{"formula": "Cl in place of one Si atom 0.3 Å below the Si-terminated C49-TiSi2(021) surface", "case": "axes a < c < b, Cl relaxes off the site", "xc": "rev-vdW-DF2", "remark": "this method missed its lab check on pure metals; the real surface would probably be partly covered by its own adatoms", "substitution energy ΔE_sub (Cl source: HCl gas minus 0.5 H₂, Si sink: solid Si) [eV]": -0.86, "energy of the impurity at this site relative to the same kind of site 5.1 Å deep (negative means more stable here) [eV]": -3.37}